Calculated properties

Compound  Space group  System  Theory  HSE06 mean hole effective mass without spin-orbit coupling [m0]
tolovkite (IrSbS)  P213  carriers: holes  HSE06 without spin-orbit coupling, averaged at 300 K, over all directions  0.457